With RPBE, we obtain for the (0001) face of Nb₆Ni₇ mu phase an adsorption energy of whole CO2 in RPBE of -1.79 eV.
With HSE06 hybrid DFT, we obtain for Ag8PdGa7O16 (C2/m) a net moment of 0.0 μB/atom.